Computed values

With r²SCAN, we obtain for Mn at the Σ3 symmetric tilt boundary with (112) boundary plane and [11̄0] tilt axis in fcc Rh (energetically preferred site, 0.71 nm² of boundary area per solute atom) a distance from the Mn solute to the nearest Rh atom of 2.65 angstrom, a Bader partial charge of the Mn impurity atom of 0.90 e, a Hirshfeld-partitioned magnetic moment of solute Mn of 3.65 μB and a Voronoi polyhedral volume of the Mn solute atom of 13.7 Å³.
With r²SCAN, we obtain for Mn substituting for Rh at the Σ3 (112)[1-10] symmetric tilt grain boundary in CsCl-type RhAl (most stable site, one solute atom per 0.87 nm²) a distance from the Mn solute to the nearest Rh atom of 2.58 angstrom, a distance from the Mn solute to the nearest Al atom of 2.62 angstrom, a Bader partial charge of the Mn impurity atom of 0.22 e, a Hirshfeld-partitioned magnetic moment of solute Mn of 3.67 μB and a Voronoi polyhedral volume of the Mn solute atom of 14.3 Å³.
With r²SCAN, we obtain for Mn segregant at the Al-terminated Rh(111)/α-Al₂O₃(0001) coincidence interface (solute at its lowest-energy site, one per 0.75 nm², with Al₂O₃ strained -2.2% and -2.2% to fit a 3:1 surface-cell match at 30° rotation) (remark: an idealized interface, with no sites tried inside the Al2O3; the host has moments that may be an artifact) a distance from the Mn solute to the nearest Rh atom of 2.65 angstrom, a Hirshfeld-partitioned magnetic moment of solute Mn of 3.63 μB and a Voronoi polyhedral volume of the Mn solute atom of 13.4 Å³.